Calculated properties

LiI (Fm-3m)
functional: GGA-PBE
static permittivity: 21.7
measured: static permittivity = 16.85

ZrHfO4 (P-4m2), -3% biaxial strain in the (001) plane
functional: GGA-PBEsol
static permittivity: 32.5
measured: Hf0.5Zr0.5O2 (alloy, Pca21): static permittivity = 36 (10 nm film, 1 kHz, zero bias, oxygen-rich (10 s ozone dose), ferroelectric, small-signal capacitance)

Al2PAs (P3m1)
functional: r²SCAN
static permittivity: 9.9

rock-salt MgSe (Fm-3m)
functional: GGA-PBE
static permittivity: 19.7

beta-Si3N4 (P63/m), +1.2% biaxial strain in the (0001) plane
functional: GGA-PBEsol
static permittivity: 8.3
measured: unstrained Si3N4 (P63/m): static permittivity = 7.9 (ceramic, hot-pressed, at 10 GHz)

Al2GaScN4 (Pm), +2.25% uniaxial strain along [010]
functional: GGA-PBEsol
static permittivity: 10.9

Si (I-43m), +3.6% uniaxial strain along [001], other dimensions held
functional: GGA-PBE
static permittivity: 12.3
measured: unstrained Si (Fd-3m): static permittivity = 11.8 (pure)

zinc-blende GeC (F-43m), -2.25% biaxial strain in the (110) plane
functional: GGA-PBEsol
static permittivity: 10.7

spinel Ga2MgO4 (Fd-3m), -3% biaxial strain in the (001) plane, other dimensions held
functional: GGA-PBEsol
static permittivity: 9.1
measured: unstrained Ga2MgO4 (spinel, Fd-3m): static permittivity = 11.7

TiSiC2 (P3m1), +1% biaxial strain in the (0001) plane
functional: DFT-LDA
remark: doubtful
static permittivity: 19.6

rock-salt KH
functional: PBE+D3
static permittivity: 8.0

ZnMgO2 (P4/mmm)
functional: GGA-PBE
static permittivity: 17.7

Mg2Ca2Li2O5 (P-3m1)
functional: GGA-PBE
static permittivity: 13.0

TlSbO2 (P4mm), -2.25% biaxial strain in the (001) plane, other dimensions held
functional: PBE+D3(BJ)
static permittivity: 17.1

B2 CsCl, -0.75% biaxial strain in the (111) plane
functional: GGA-PBE
static permittivity: 9.9
measured: unstrained CsCl (Pm-3m): static permittivity = 7.2 (table mostly at 300 K)

Li3NaH4 (Pmmm), +1.5% biaxial strain in the (100) plane
functional: GGA-PBE
static permittivity: 44.3